{"compound": "tantalum molybdenum carbide TaMoC2", "space_group": "P4/mmm", "method": "DFT-PBE", "formation energy from the elements [eV/atom]": -0.3}
{"compound": "lithium titanium oxide Li8TiO6", "space_group": "P6_3cm", "method": "DFT-PBE", "remark": "doubtful: it includes the strain energy of another functional's geometry", "formation energy from the elements [eV/atom]": -2.1}
{"compound": "Ba2SnTiO6", "space_group": "Fm-3m", "method": "rSCAN", "remark": "doubtful: it includes the strain energy of another functional's geometry", "formation energy from the elements [eV/atom]": -3.0}
{"compound": "RhCo intermetallic", "space_group": "P-6m2", "method": "rVV10", "formation energy from the elements [eV/atom]": 0.1}
{"compound": "SbNbCl4I4", "space_group": "Pmmm", "method": "r²SCAN+rVV10", "remark": "doubtful: it includes the strain energy of another functional's geometry", "formation energy from the elements [eV/atom]": -1.0}
{"compound": "magnesium zirconium oxide MgZrO3", "space_group": "I4/mcm", "method": "MACE-MPA-0 (machine-learned potential)", "formation energy from the elements [eV/atom]": -2.8}
{"compound": "wurtzite ZnS", "space_group": "P6_3mc", "system": "starting prototype: wurtzite", "method": "optB88-vdW", "remark": "doubtful: it includes the strain energy of another functional's geometry", "formation energy from the elements [eV/atom]": -1.0, "experiment": "ZnS (zinc blende, F-43m): formation enthalpy = -203 kJ/mol (298 K)"}
{"compound": "potassium zinc sulfide K6ZnS4", "space_group": "P6_3mc", "method": "PET-OMat-S (machine-learned potential)", "formation energy from the elements [eV/atom]": -1.1}